Crystal & Symmetry & Method & Remark & Mean atomic volume [Å3/atom] \\
\hline
PdMn$_3$C & Pm$\bar{3}$m & DFT (LDA) & not the ground state; doubtful & 10.3 \\